Computed values

| Crystal | Space group | System | Theory | Remark | Result | experimental value |
|---|---|---|---|---|---|---|
| CaMg3(TeO3)4 | P-1 | - | r²SCAN | - | bulk modulus 86 GPa | - |
| AgGaSi<sub>3</sub>H<sub>2</sub>Cl<sub>3</sub> | C2/m, No. 12 | - | r²SCAN | - | magnetic moment 0.00 μB per atom | - |
| AgHf2Te2 | I4/mmm | (001) surface | r2SCAN+D4 | - | work function 4.19 eV | - |
| Sr<sub>6</sub>MgCo<sub>2</sub>WO<sub>14</sub> | P4/n, No. 85 | - | r2SCAN+U | the crystal is unstable | energy to give off O2 -3.66 eV per molecule | - |
| Pr<sub>2</sub>CCl<sub>2</sub> | R-3m, No. 166 | - | r2SCAN+rVV10 | - | density 4.86 g/cm³; energy above competing phases 98 meV/atom | - |
| Pd<sub>5</sub>Tl<sub>3</sub> | P-3m1, No. 164 | neutral palladium vacancy (V<sub>Pd</sub>), palladium chemical potential at its upper limit | r²SCAN | - | formation energy -0.35 eV | - |
| Cs<sub>2</sub>RbBi<sub>2</sub>Ta<sub>3</sub>O<sub>12</sub> | C2/m, No. 12 | - | r2SCAN+rVV10 | - | shear modulus 25 GPa; Young's modulus 64 GPa | - |
| spinel LiTi<sub>2</sub>O<sub>4</sub> | Fd-3m, No. 227 | - | r²SCAN | the magnetic order is undecided | magnetic moment 0.08 μB per atom | - |
| orthorhombic iridium monosilicide | - | - | r²SCAN | - | density 12.95 g/cm³; energy above competing phases -28 meV/atom; cohesive energy 6.63 eV/atom; states at Fermi level 0.35 per eV per atom | density 13.067 g/cm³ (MnP type, X-ray density) |
| Sb<sub>3</sub>AsTe<sub>6</sub> | P2<sub>1</sub>/m, No. 11 | - | r2SCAN+rVV10 | - | density 5.96 g/cm³; energy above competing phases 42 meV/atom; cohesive energy 2.70 eV/atom | - |
| La<sub>2</sub>WO<sub>6</sub> | P-62c, No. 190 | - | r2SCAN+U | - | bulk modulus 131 GPa | - |
| NaPdIn<sub>2</sub> | Fm-3m, No. 225 | - | r²SCAN | - | shear modulus 21 GPa; Young's modulus 57 GPa | - |
| PdCO<sub>3</sub> | P-3m1, No. 164 | - | r2SCAN+rVV10 | - | formation energy -0.93 eV per atom | - |
| Na<sub>3</sub>MnCr<sub>3</sub>S<sub>8</sub> | R-3m, No. 166 | - | r²SCAN | - | density 3.17 g/cm³; energy above competing phases -5 meV/atom; cohesive energy 3.88 eV/atom | - |
| AuZnAl(110) surface | F-43m, No. 216 | - | r²SCAN | - | work function 4.46 eV | - |
| Ti<sub>29</sub>N<sub>30</sub> | P3m1, No. 156 | - | r²SCAN | - | shear modulus 193 GPa; Young's modulus 474 GPa | - |
| LaV<sub>3</sub>O<sub>9</sub> | P2<sub>1</sub>/m, No. 11 | fluorine-on-oxygen substitution (F<sub>O</sub>) | the study of a defect in HSE06 (with r2SCAN's lattice and size correction) | - | dopant donor level below the conduction-band bottom, by HSE06 2.23 eV | - |
| Be<sub>3</sub>(PO<sub>4</sub>)<sub>2</sub> (beryllium orthophosphate) | Fdd2, No. 43 | (010) facet | r²SCAN | - | ionization energy 8.40 eV | - |
| Ti<sub>12</sub>Rh<sub>8</sub>Au<sub>5</sub> | I4/mmm, No. 139 | - | r²SCAN | - | formation energy -0.66 eV per atom | - |
| Ge<sub>5</sub>As<sub>4</sub> | C2/m, No. 12 | - | r²SCAN | - | density 2.94 g/cm³; energy above competing phases 17 meV/atom; cohesive energy 3.47 eV/atom | - |
| HfO<sub>2</sub> (hafnium dioxide) | C2/m, No. 12 | - | r²SCAN | - | formation energy -3.72 eV per atom | HfO2 (phase not stated): formation enthalpy -1140 kJ/mol |
| Ti<sub>2</sub>MnFe<sub>2</sub>Si | Cmcm, No. 63 | - | r²SCAN | - | largest atomic moment 2.30 μB; magnetisation 0.57 T; size of the spin polarisation at Fermi level 7 % | - |
| YHfRe3Os | P63mc | - | r²SCAN | - | magnetic moment 0.00 μB per atom | - |
| Ti<sub>24</sub>N<sub>31</sub> | C2/m, No. 12 | - | r²SCAN | - | volume 10.5 Å³ per atom | - |
| Sc<sub>4</sub>O<sub>5</sub> | I4/m, No. 87 | without spin polarization | r²SCAN | - | bulk modulus 171 GPa | - |
| BiVMoO<sub>7</sub> | P2<sub>1</sub>, No. 4 | - | r2SCAN+rVV10 | - | density 6.31 g/cm³; energy above competing phases 90 meV/atom; cohesive energy 5.39 eV/atom | - |
| InSbSe | P3m1, No. 156 | - | r2SCAN+rVV10 | - | density 5.55 g/cm³; energy above competing phases 27 meV/atom; cohesive energy 3.12 eV/atom | - |
| Zr<sub>2</sub>O<sub>3</sub>Se | P4/nmm, No. 129 | - | r2SCAN+rVV10 | - | density 6.14 g/cm³; energy above competing phases 30 meV/atom; cohesive energy 7.08 eV/atom | - |
| Sc3Ni5B2 | P4/mbm | (110) surface | r²SCAN | - | surface energy 2.02 J/m² | - |
| Ta<sub>4</sub>Co<sub>3</sub>Au<sub>2</sub> | I4/mmm, No. 139 | - | r²SCAN | the magnetic order is undecided | magnetic moment 0.64 μB per atom | - |
| Lu2MgPd2 | P4/mbm | - | r²SCAN | - | bulk modulus 88 GPa | - |
| VS2 | P-62c | - | r2SCAN+rVV10 | - | largest atomic moment 0.93 μB; magnetisation 0.00 T; lead of parallel spins over the best other order -2 meV per magnetic atom | - |